Relaxed structures from a DFT study of the reaction O-Fe(C5H5)* + H2O → O-Fe(OH)* + CpH (co-reactant's ligand exchange; following O-H* + FeCp2 → O-Fe(C5H5)* + CpH; the grafted Fe is bonded to one O and one OH of the surface) on α-cristobalite SiO2(101) with 4.9 single silanols per nm²

They can include metastable forms and reference structures, such as a clean host or a free molecule. Learned potentials proposed many of the starting structures, and made any amorphous part.

A slab (FeH16O65Si32, net moment 4 μB), relaxed in r2SCAN+rVV10 with the first 40 atoms held:
114
Lattice="12.8567 0 0 -2.0524 12.6918 0 0 0 25" pbc="T T F"
H 7.08 2.814 6
H 3.353 5.987 6
H -0.375 9.16 6
H 8.755 12.333 6
H 1.73 0.184 6.474
H 10.859 3.357 6.474
H 7.132 6.53 6.474
H 3.405 9.703 6.474
O 5.86 1.102 7.332
O 2.133 4.275 7.332
O 11.262 7.448 7.332
O 7.535 10.621 7.332
Si 6.589 2.542 7.355
Si 2.862 5.715 7.355
Si -0.866 8.888 7.355
Si 8.264 12.061 7.355
Si 2.254 0.295 7.843
O 9.267 0.518 7.774
Si 11.383 3.467 7.843
O 5.539 3.691 7.774
Si 7.656 6.64 7.843
O 1.812 6.864 7.774
Si 3.929 9.813 7.843
O 10.941 10.037 7.774
O 0 2.816 7.898
O 9.129 5.989 7.898
O 5.402 9.162 7.898
O 1.675 12.335 7.898
Si 5.232 0.017 8.345
O 2.383 1.84 8.29
Si 1.505 3.19 8.345
O 11.512 5.013 8.29
Si 10.634 6.363 8.345
O 7.785 8.186 8.29
Si 6.907 9.536 8.345
O 4.058 11.358 8.29
O 7.806 2.577 8.414
O 4.078 5.75 8.414
O 0.351 8.923 8.414
O 9.481 12.096 8.414
Si 9.104 1.719 8.849
O 10.409 2.672 8.866
Si 5.379 4.894 8.855
O 6.682 5.847 8.864
Si 1.65 8.067 8.856
O 2.956 9.018 8.861
Si 10.779 11.235 8.854
O -0.779 12.197 8.863
O 5.26 0.653 9.83
O 1.507 3.806 9.837
O 10.656 7.003 9.824
O 6.944 10.182 9.818
O 8.894 1.145 10.344
O 10.574 10.651 10.344
O 5.193 4.339 10.364
O 1.458 7.51 10.359
O 9.234 5.316 11.24
O 5.487 8.498 11.207
Si 6.263 9.918 11.248
O 1.688 11.693 11.2
Si 4.548 0.393 11.252
O 0.05 2.19 11.331
Si 0.854 3.598 11.293
Si 9.986 6.751 11.263
O 3.582 1.644 11.598
O -0.14 4.823 11.623
O 8.946 7.941 11.596
O 5.232 11.119 11.567
Si 9.364 1.335 11.879
Si 5.674 4.547 11.899
Si 1.93 7.757 11.894
Si 11.062 10.836 11.88
O 10.828 0.693 12.109
O 7.148 3.943 12.136
O 3.398 7.124 12.129
O -0.329 10.229 12.108
O 9.503 2.892 12.278
O 5.767 6.108 12.3
O 2.049 9.312 12.275
O -1.706 12.409 12.26
O 5.703 0.363 12.411
Si 12.368 1.085 12.378
O 2.027 3.604 12.407
Si 8.699 4.29 12.383
O 11.14 6.793 12.395
Si 4.943 7.495 12.368
O 7.412 9.944 12.384
Si 1.201 10.696 12.421
Si 8.726 9.069 12.742
Si 5.015 12.217 12.732
O 8.307 0.551 12.82
Si 3.365 2.761 12.751
O 4.637 3.745 12.848
Si -0.379 5.962 12.756
O 0.885 6.957 12.842
O 10.002 10.058 12.828
O 8.931 4.978 13.842
O 5.155 8.237 13.808
O 1.43 11.423 13.806
O -0.238 1.753 13.857
O 4.717 11.466 14.149
O 3.145 2.038 14.202
H 9.836 4.945 14.181
O -0.734 5.263 14.186
H 6.053 8.209 14.167
O 8.365 8.354 14.159
H 4.766 10.499 14.166
H 8.735 7.481 14.328
H 2.23 1.785 14.374
H -0.18 4.535 14.477
H 12.228 1.292 14.604
Fe 2.616 12.637 14.582
O 5.662 1.092 15.553
H 5.31 1.975 15.685

A slab (FeH16O65Si32, net moment 4 μB), relaxed in r2SCAN+rVV10 with the first 40 atoms held:
114
Lattice="12.8567 0 0 -2.0524 12.6918 0 0 0 25" pbc="T T F"
H 7.08 2.814 6
H 3.353 5.987 6
H -0.375 9.16 6
H 8.755 12.333 6
H 1.73 0.184 6.474
H 10.859 3.357 6.474
H 7.132 6.53 6.474
H 3.405 9.703 6.474
O 5.86 1.102 7.332
O 2.133 4.275 7.332
O 11.262 7.448 7.332
O 7.535 10.621 7.332
Si 6.589 2.542 7.355
Si 2.862 5.715 7.355
Si -0.866 8.888 7.355
Si 8.264 12.061 7.355
Si 2.254 0.294 7.843
O 9.266 0.518 7.774
Si 11.383 3.467 7.843
O 5.539 3.691 7.774
Si 7.656 6.64 7.843
O 1.812 6.864 7.774
Si 3.929 9.813 7.843
O 10.942 10.037 7.774
O 0 2.816 7.898
O 9.129 5.989 7.898
O 5.402 9.162 7.898
O 1.675 12.335 7.898
Si 5.232 0.017 8.345
O 2.383 1.84 8.29
Si 1.505 3.19 8.345
O 11.512 5.013 8.29
Si 10.634 6.363 8.345
O 7.785 8.186 8.29
Si 6.907 9.536 8.345
O 4.058 11.358 8.29
O 7.806 2.577 8.414
O 4.078 5.75 8.414
O 0.351 8.923 8.414
O 9.48 12.096 8.414
Si 9.109 1.721 8.85
O 10.407 2.677 8.865
Si 5.379 4.895 8.854
O 6.681 5.85 8.862
Si 1.649 8.062 8.851
O 2.951 9.021 8.862
Si 10.778 11.236 8.855
O -0.776 12.193 8.863
O 5.224 0.638 9.849
O 1.514 3.835 9.819
O 10.654 7.012 9.82
O 6.942 10.187 9.819
O 1.46 7.442 10.328
O 10.568 10.656 10.346
O 8.933 1.146 10.352
O 5.203 4.338 10.36
O 9.191 5.359 11.235
O 5.446 8.529 11.199
Si 6.258 9.925 11.246
Si 4.519 0.426 11.288
O 0.068 2.173 11.251
Si 0.841 3.599 11.26
Si 9.979 6.775 11.259
O 1.656 11.727 11.278
O -0.189 4.803 11.583
O 8.958 7.982 11.588
O 5.24 11.143 11.573
O 3.587 1.678 11.682
Si 9.411 1.377 11.882
Si 5.67 4.574 11.895
Si 1.925 7.695 11.86
Si 11.057 10.854 11.88
O 3.401 7.091 12.127
O -0.35 10.203 12.107
O 10.869 0.763 12.169
O 7.135 3.951 12.161
O 2.042 9.266 12.162
O -1.672 12.424 12.24
O 9.507 2.94 12.255
O 5.802 6.144 12.259
O 5.697 0.373 12.442
Si 12.431 1.119 12.389
O 2 3.648 12.377
Si 8.685 4.324 12.382
O 11.133 6.794 12.392
Si 4.937 7.502 12.355
O 7.392 9.948 12.394
Si 1.189 10.625 12.407
Si -0.4 5.928 12.734
Si 8.725 9.093 12.745
Si 5.04 12.27 12.697
O 8.325 0.597 12.812
Si 3.331 2.833 12.811
O 4.608 3.828 12.85
O 0.877 6.915 12.818
O 9.982 10.101 12.834
O 8.935 5.002 13.842
O 5.159 8.238 13.799
O -0.177 1.781 13.854
O 1.466 11.186 13.863
H 0.728 1.744 14.197
H 9.848 4.969 14.162
O -0.756 5.212 14.153
H 6.056 8.172 14.156
O 8.369 8.364 14.156
O 4.719 11.56 14.158
O 2.979 2.233 14.26
H 8.754 7.497 14.323
H 4.893 10.612 14.252
H -0.305 4.388 14.367
Fe 2.691 12.339 14.586
H 3.712 1.993 14.891
O 4.9 1.161 15.601
H 5.562 1.37 16.259

A slab (FeH16O65Si32, net moment 4 μB), relaxed in r2SCAN+rVV10 with the first 40 atoms held:
114
Lattice="12.8567 0 0 -2.0524 12.6918 0 0 0 25" pbc="T T F"
H 7.08 2.814 6
H 3.353 5.987 6
H -0.375 9.16 6
H 8.755 12.333 6
H 1.73 0.184 6.474
H 10.859 3.357 6.474
H 7.132 6.53 6.474
H 3.405 9.703 6.474
O 5.86 1.102 7.332
O 2.133 4.275 7.332
O 11.262 7.448 7.332
O 7.535 10.621 7.332
Si 6.589 2.542 7.355
Si 2.862 5.715 7.355
Si -0.866 8.888 7.355
Si 8.264 12.061 7.355
Si 2.254 0.294 7.843
O 9.266 0.518 7.774
Si 11.383 3.467 7.843
O 5.539 3.691 7.774
Si 7.656 6.64 7.843
O 1.812 6.864 7.774
Si 3.929 9.813 7.843
O 10.942 10.037 7.774
O 0 2.816 7.898
O 9.129 5.989 7.898
O 5.402 9.162 7.898
O 1.675 12.335 7.898
Si 5.232 0.017 8.345
O 2.383 1.84 8.29
Si 1.505 3.19 8.345
O 11.512 5.013 8.29
Si 10.634 6.363 8.345
O 7.785 8.186 8.29
Si 6.907 9.536 8.345
O 4.058 11.358 8.29
O 7.806 2.577 8.414
O 4.078 5.75 8.414
O 0.351 8.923 8.414
O 9.48 12.096 8.414
Si 9.107 1.721 8.847
O 10.407 2.677 8.864
Si 5.377 4.89 8.853
O 6.677 5.849 8.864
Si 1.651 8.064 8.856
O 2.954 9.02 8.863
Si 10.78 11.238 8.854
O -0.776 12.194 8.863
O 5.264 0.663 9.819
O 1.527 3.837 9.822
O 10.652 7.013 9.82
O 6.893 10.169 9.834
O 8.931 1.146 10.348
O 5.19 4.294 10.344
O 1.468 7.488 10.354
O 10.578 10.67 10.353
Si 4.556 0.425 11.243
O 0.063 2.197 11.245
O 9.143 5.399 11.233
O 1.72 11.707 11.219
Si 0.854 3.61 11.266
Si 9.963 6.795 11.256
O 5.443 8.556 11.323
Si 6.245 9.959 11.293
O 3.549 1.648 11.55
O -0.157 4.826 11.593
O 8.97 8.025 11.58
O 5.25 11.189 11.646
Si 9.418 1.409 11.869
Si 5.651 4.516 11.882
Si 1.916 7.725 11.896
Si 11.069 10.888 11.884
O 7.127 3.92 12.148
O -0.325 10.269 12.119
O 10.87 0.78 12.157
O 9.533 2.979 12.206
O 5.757 6.089 12.217
O 3.381 7.107 12.18
O -1.667 12.459 12.243
O 2.033 9.291 12.25
O 5.719 0.468 12.378
Si 12.423 1.147 12.383
O 2.011 3.622 12.399
Si 8.668 4.335 12.366
O 11.116 6.791 12.391
Si 4.932 7.461 12.413
O 7.419 9.998 12.405
Si 1.215 10.689 12.399
Si 3.327 2.736 12.732
Si -0.409 5.942 12.743
Si 8.742 9.129 12.746
Si 5.023 12.372 12.72
O 8.344 0.66 12.828
O 4.6 3.731 12.832
O 0.85 6.95 12.838
O 10.01 10.123 12.844
O -0.197 1.816 13.849
O 8.908 4.992 13.836
O 1.507 11.382 13.813
O 5.176 8.042 13.915
O 2.993 1.956 14.121
H 3.289 1.038 14.195
H 0.71 1.771 14.185
H 9.816 4.952 14.168
O -0.768 5.216 14.156
H 6.1 8.094 14.2
O 8.38 8.396 14.154
O 4.705 11.745 14.219
H -0.343 4.375 14.354
H 8.807 7.557 14.354
H 5.394 11.282 14.712
Fe 2.901 10.799 14.892
H 4.096 8.922 15.664
O 3.773 9.744 16.048
